{"formula": "Si-doped Σ5 (001) twist grain boundary of bcc W", "case": "solute coverage of 1.0 nm⁻²", "xc": "DFT-PBEsol", "remark": "the same calculation in r2SCAN missed its lab check", "segregation energy at the most stable site, relative to the most stable site in bulk W (negative = bound) [eV]": -1.41}